At the ωB97X-D3(BJ) level, the transition state of the gas-phase abstraction Ir(EtCp)(CO)2 + H → Ir(cyclo[C(CH2CH2)CHCHCHCH])(CO)2 + H2 (on the doublet surface) shows an absolute frequency of the imaginary mode of 1385 cm⁻¹, a Hirshfeld charge of the first reactant fragment of 0.03 e and a net spin population (α − β) on the first reactant moiety of 0.62.
According to TASK on r2SCAN geometries, AlN (P63mc) with P on 2.78% of the N sites (1.3×10²¹ cm⁻³) (periodic array of neutral dopants, at the undoped r2SCAN lattice, no spin-orbit coupling) (remark: not checked against measurements; the valence band edge is ill-defined) has a computed average in-gap impurity band energy relative to the VBM of 0.54 eV, a computed in-gap impurity band minimum (energy above the VBM) of 0.21 eV, a computed maximum energy of the in-gap impurity band (IB), referenced to E_v of 0.80 eV, a fractional occupation of the impurity band in the band gap of 100 %, a P-projected weight of the in-gap impurity band of 37 % and a weight of the in-gap impurity band on the neighbors of P of 13 %.